{"formula": "thermal ALD of PtSi on Si-terminated PtSi(011) (axes b < a < c) from Pt(CH3)2(cod), then SiH3CH3", "case": "doses: 10 Pa for 2 s then 100 Pa for 10 s, with 5 s purges, cod: 1,5-cyclooctadiene", "xc": "a mean-field microkinetic model on r2SCAN+rVV10//rev-vdW-DF2 (worse than guessing on published processes)", "remark": "this model missed its lab check; growth from the precursor alone may be false; the model has no sink for the precursor's carbon, so any that stays limits growth; saturation is unsure, as dense layers rebuild the surface; no growth of PtSi, with solid C favoured; that may be false, as this functional puts deposition too far uphill; not yet steady", "net Pt loading per cycle at T = 200 °C [atoms/nm²]": 0.0083, "net Si loading per cycle at T = 200 °C [atoms/nm²]": 0.00, "net Pt loading per cycle at T = 300 °C [atoms/nm²]": 0.00, "net Si loading per cycle at T = 300 °C [atoms/nm²]": 0.00}